First-principles data

According to r2SCAN, a Ga atom (bonded to 4 O; 3.53 Å from the defect) at an O vacancy (charge +2; the missing O was bonded to 1 Ga and 2 Zn; nearest metals Zn at 1.9 Å, Zn at 2.0 Å, Ga at 2.2 Å, Zn at 3.3 Å and Ga at 3.5 Å) in low-density amorphous InGaZnO₄ (5.24 g/cm³) (remark: not checked against measurements; a learned potential made the glass; without the cell's charged background, about 0.2 eV higher per unit of positive charge; with the core hole its sign may differ) has an initial-state gallium 1s core-electron binding energy minus its mean value in the film without defects of 0.46 eV and an initial-state gallium 1s core-electron binding energy minus that of the same atom without the defect of 0.63 eV.